DFT results

* Cu14 Ge1 Zn1 in Amm2, neutral vacant Cu site (site 3 of 7), 48 atoms per supercell: SG4 near-Fermi-level density of states (DOS, window half-width ≈ 0.4 eV) 0.308 states/eV per atom
* InSn2Te4 in I-42d: MS-PBEl near-Fermi-level density of states (DOS, window half-width ≈ 0.4 eV) 0.295 states/eV per atom
* Fe6 Ge6 Mn1 in P6/mmm: MACE-MPA-0 (machine-learned potential) G_VRH 61.17 GPa, Young's modulus (Voigt–Reuss–Hill average) 157.5 GPa, C11 208.7 GPa, C12 82.56 GPa, C13 66.83 GPa, C33 262.9 GPa
* Rh3Ga2S2 in R-3m: PET-OMat-S (machine-learned potential) G_VRH 69.73 GPa, Young's modulus (Voigt–Reuss–Hill average) 174.9 GPa, C11 233.6 GPa, C12 73.77 GPa, C13 67.66 GPa, C33 187.2 GPa
* Cu1 Sn1 Zr1 in Pnma: MACE-MPA-0 (machine-learned potential) enthalpy of formation -0.41 eV per atom
* hcp calcium metal in P6₃/mmc, (0001) face, 9.6 Å thick layer: r2SCAN surface energy per unit area 0.50 J m⁻²
* Nb1 S10 W4 in Cm, ultrathin sheet, thickness 1 layer: HSE06+D3(BJ) work function 6.01 eV
* β-molybdenum diboride, substitutional Sc on the Mo site, 1-in-8 replacement: r2SCAN lattice constant a 3.019 angstrom, unit cell dimension c 21.09 angstrom, average nearest-neighbor distance at the 10-coordinate dopant site 2.385 angstrom, relative variation of the volume per atom 1.488 %
* Re1 Si1 Ta1 in P-62m, (10-10) face, 17.8 Å thick layer: PET-OMat-S (machine-learned potential) surface energy per unit area 2.49 J m⁻²
* TiMoSe4 in C2/m, sheet, 1 layer: rev-vdW-DF2 near-Fermi-level density of states (DOS, window half-width ≈ 0.2 eV) 0.604 states/eV per atom
* Ag6 Sn2 Sr1 in P4/mmm, substitutional Pd on the Ag site (14-fold site), 1-in-24 replacement: GAM (remark: doubtful: it includes the strain energy of another functional's geometry) energy of substitution -0.48 eV
* Pb4 S2 Se1 Sn4 Te5 in P2/m: PBE0 computed electronic band gap 0.92 eV
* Ag1 Al1 Hg2 S4 in I-42m, (100) face, 11.5 Å thick layer: PBEsol surface energy per unit area 0.40 J m⁻²
* Br4 Cs3 Rb1 in Cmmm, substitutional Se on the Br site (next to 5 Cs and 1 Rb), 1-in-16 replacement: PBEsol (remark: doubtful: two programs disagree under PBEsol) highest spin magnetic moment among all atomic sites 0.824 μ_B
* Cr1 Mg5 O18 Si6 in P-1, middle dopant pair: r²SCAN+rVV10 (remark: doubtful: it includes the strain energy of another functional's geometry) E_int of the pair (< 0 for attraction) -0.048 eV
* zinc blende cadmium(II) selenide in F-43m, substitutional C on the Se site, 1-in-16 replacement: HSE12s (remark: doubtful) net spin magnetic moment per cell 0.250 μ_B, highest spin magnetic moment among all atomic sites 0.193 μ_B